dolomite-type SrSn(BO3)2 by r2SCAN+rVV10 -> density ρ 4.56 g cm⁻³, decomposition energy ΔE_d (compound minus competing phases) -5 meV/atom, cohesive energy per atom 6.19 eV per atom